## otherwise clean silicon (001)-(2×1) surface, reaction GaCl2* → GaCl* + Cl* (decomposition of an adsorbed fragment; the group's Cl moves to a surface Si atom that is three or more bonds from its site, and its Ga atom bonds to a surface Si atom that is two bonds from its site) at the two atoms of one dimer (Si-GaCl2 and Si-Cl), 2.36 nm² surface cell
r2SCAN+rVV10 results
remark: a state with two lone dangling bonds may have a lower, spin-polarized form; the reference surface isn't in its lowest form
zero-point correction to ΔE_rxn: 0.03 eV

## low-cristobalite SiO2(101) carrying 4.9 single silanol (≡Si–OH) sites per nm², etch step (*O)HfF3 + HF(g) + H2O(g) → *OH + HfF4(g) + H2O(g) (HF breaking the last Hf-O back bond, with H2O as the proton's relay; once the site has reacted with 2 HF; Hf in place of the reacting Si atom; the site also has a dative bond to *OH), 1.63 nm² surface cell
r2SCAN+rVV10 results
remark: the reference surface relaxed to a lower form
vibrational zero-point energy of the separated products relative to that of the separated reactants: 0.08 eV

## (2×1)-reconstructed Si0.5Ge0.5(100) surface with each dimer atom terminated by one hydrogen atom, etch step (*Ge)2(*GeH)SiH + H(g) → (*Ge)(*GeH)SiH2 + *Ge• (H• breaking the Si-Ge back bond, from the Si side), at a site with one Si that starts bonded to H at 1.49, Ge at 2.38, Ge at 2.39 and Ge at 2.45 Å, whose 2.39 Å bond breaks, 1.22 nm² cell
r2SCAN+rVV10 results
remark: one random arrangement of the alloy
zero-point vibrational energy (ZPVE) contribution to the reaction energy from isolated reactants to product: 0.19 eV